| Compound | Symmetry | System | Functional | Remark | Result |
|---|---|---|---|---|---|
| Ag₄Cu | I4/mmm, #139 | Zn dopant on an Ag site (Zn_{Ag}) (next to 8 Ag and 4 Cu), 1 of 20 replaced | LDA | - | average DOS within approximately ±0.4 eV of the Fermi level 0.258 states/eV per atom |
| Mo₁₅Ta | Pm-3m, #221 | neutral H interstitial (Hᵢ), supercell size: 32 atoms | PBEsol | - | average DOS within approximately ±0.4 eV of the Fermi level 0.613 states/eV per atom |
| FeSc2Si2 | Immm | - | HSE06 | - | average DOS within approximately ±0.4 eV of the Fermi level 0.311 states/eV per atom |
| ordered TiIn₀.₅Ga₀.₅ | P4/mmm, #123 | Hf dopant on a Ti site (Hf_{Ti}), 1 of 16 replaced | r2SCAN+SOC | - | average DOS within approximately ±0.4 eV of the Fermi level 0.668 states/eV per atom |
| AlRu₄TaTi₂ | P4/mmm, #123 | Pd dopant on a Ru site (Pd_{Ru}), 1 of 16 replaced | r2SCAN | - | average DOS within approximately ±0.4 eV of the Fermi level 0.300 states/eV per atom |
| AgCu2I4 | I-4 | neutral Ag-on-Cu antisite (site 2 of 2), 35-atom cell | BLYP | - | average DOS within approximately ±0.4 eV of the Fermi level 0.750 states/eV per atom |
| As₃In₅NSb | Cm, #8 | - | HSE06 | - | average DOS within approximately ±0.4 eV of the Fermi level 0.062 states/eV per atom |
| WO₂ (tungsten(IV) oxide) | Fm-3m, #225 | In dopant on a W site (In_{W}), 1 of 8 replaced | SCAN+rVV10 | - | average DOS within approximately ±0.4 eV of the Fermi level 1.042 states/eV per atom |
| Cu4Rh2TiAl5 | I4/mmm | - | r2SCAN | - | average DOS within approximately ±0.4 eV of the Fermi level 0.363 states/eV per atom |
| CrIr₃ | Pm-3m, #221 | - | HSEsol | - | average DOS within approximately ±0.4 eV of the Fermi level 0.514 states/eV per atom; spin polarization P close to the Fermi level 35.77 %; highest spin magnetic moment among all atomic sites 2.866 μ_B |
| Ag₃Al₅ | P1, #1 | - | HSE06 | - | average DOS within approximately ±0.4 eV of the Fermi level 0.239 states/eV per atom |
| Fr2AlSb2 | C2/c | Cd substituting for Al, 1 in 6 | PBEsol | doubtful: the average over energy may be far from the value at the Fermi level itself, and can even change the other way | average DOS within approximately ±0.4 eV of the Fermi level 0.793 states/eV per atom |
| In₆YZn | P4/mmm, #123 | neutral Y vacancy defect (Vac_{Y}), supercell size: 32 atoms | HSEsol | - | average DOS within approximately ±0.4 eV of the Fermi level 0.413 states/eV per atom |
| Ag₂In₉Sr₃ | C2/m, #12 | neutral H interstitial (Hᵢ), supercell size: 28 atoms | optB88-vdW | - | average DOS within approximately ±0.4 eV of the Fermi level 0.312 states/eV per atom |
| As₂C₂Hf₃V | P3m1, #156 | neutral Hf vacancy defect (Va_{Hf}) (site 3 of 3), supercell size: 32 atoms | HSE06 | - | average DOS within approximately ±0.4 eV of the Fermi level 0.363 states/eV per atom |
| CoFe₂Mn₂NiPd₂ | Fmmm, #69 | - | r2SCAN | - | average DOS within approximately ±0.4 eV of the Fermi level 0.642 states/eV per atom; spin polarization P close to the Fermi level -54.42 %; highest spin magnetic moment among all atomic sites 3.742 μ_B |
| HfSiTi | P31m, #157 | neutral Si vacancy defect (Vac_{Si}) (next to 6 Hf and 3 Ti), supercell size: 27 atoms | r2SCAN | - | average DOS within approximately ±0.4 eV of the Fermi level 0.637 states/eV per atom |
| Al₃NiY₃ | P-1, #2 | Cu dopant on a Ni site (Cu_{Ni}), 1 of 4 replaced | HSE06 | - | average DOS within approximately ±0.4 eV of the Fermi level 0.619 states/eV per atom |
| AgCl₆Mo | R-3, #148 | Nb dopant on a Mo site (Nb_{Mo}), 1 of 4 replaced | BEEF-vdW | - | average DOS within approximately ±0.4 eV of the Fermi level 0.369 states/eV per atom; spin polarization P close to the Fermi level 88.38 %; total magnetic moment per cell 3 μ_B; highest spin magnetic moment among all atomic sites 0.916 μ_B |
| Ir₂Sn | Pnma, #62 | - | LDA | - | average DOS within approximately ±0.4 eV of the Fermi level 0.567 states/eV per atom |
| GdOs₂ | P6₃/mmc, #194 | neutral Os vacancy defect (Vac_{Os}) (site 2 of 2), supercell size: 36 atoms | PBEsol | - | average DOS within approximately ±0.4 eV of the Fermi level 0.939 states/eV per atom; spin polarization P close to the Fermi level 0.26 %; total magnetic moment per cell 82.34 μ_B; highest spin magnetic moment among all atomic sites 7.013 μ_B |
| BaCaIr₂N₂ | P-4m2, #115 | Na dopant on a Ca site (Na_{Ca}), 1 of 4 replaced | r2SCAN | doubtful | average DOS within approximately ±0.4 eV of the Fermi level 0.348 states/eV per atom |
| cubic perovskite strontium ferrate(IV) | Pm-3m, #221 | La dopant on a Sr site (La_{Sr}), 1 of 7 replaced | PBEsol | - | average DOS within approximately ±0.4 eV of the Fermi level 0.270 states/eV per atom; spin polarization P close to the Fermi level -39.71 %; total magnetic moment per cell 23.35 μ_B; highest spin magnetic moment among all atomic sites 2.666 μ_B |
| O₈Sr₆Ta | Fm-3m, #225 | Ca dopant on a Sr site (Ca_{Sr}), 1 of 12 replaced | r2SCAN | - | average DOS within approximately ±0.4 eV of the Fermi level 0.279 states/eV per atom |
| Sr2AuAg3Al4 | C222 | Si substituting for Al (site 2 of 3), 1 in 12 | mBEEF | - | average DOS within approximately ±0.4 eV of the Fermi level 0.431 states/eV per atom |
| CuMgPd₂ | P4/mmm, #123 | neutral antisite Pd on the Mg sublattice (Pd_{Mg}), supercell size: 32 atoms | r2SCAN | - | average DOS within approximately ±0.4 eV of the Fermi level 0.269 states/eV per atom |
| Al₃Mg₂Rh | R-3m, #166 | Ir dopant on a Rh site (Ir_{Rh}), doped with 25% iridium | LDA (VWN) | - | average DOS within approximately ±0.4 eV of the Fermi level 0.359 states/eV per atom |
| BFe₆Ga₂ | P31m, #157 | - | PBEsol | - | average DOS within approximately ±0.4 eV of the Fermi level 0.747 states/eV per atom; spin polarization P close to the Fermi level -31.42 %; highest spin magnetic moment among all atomic sites 2.314 μ_B |
| Cu₅Pt₇ | P4mm, #99 | Ni dopant on a Pt site (Ni_{Pt}) (site 4 of 7), doped with 14.3% nickel | WC | - | average DOS within approximately ±0.4 eV of the Fermi level 1.052 states/eV per atom; total magnetic moment per cell 0.000 μ_B; highest spin magnetic moment among all atomic sites 0.000 μ_B |
| Ca2Pt4Ga3Al | P-4m2 | - | r2SCAN+SOC | - | average DOS within approximately ±0.4 eV of the Fermi level 0.390 states/eV per atom |
| C₆Nb₂Ta₃Ti | P1, #1 | neutral Nb vacancy defect (Vac_{Nb}) (site 1 of 2), supercell size: 24 atoms | PBEsol | doubtful: it relaxed to a cell whose proportions differ from the given one's by over 8% | average DOS within approximately ±0.4 eV of the Fermi level 0.276 states/eV per atom |
| CMo₃N₃Ta | P3m1, #156 | Cl dopant on a C site (Cl_{C}), 1 of 4 replaced | vdW-DF-cx | doubtful: the average over energy may be far from the value at the Fermi level itself, and can even change the other way | average DOS within approximately ±0.4 eV of the Fermi level 0.375 states/eV per atom |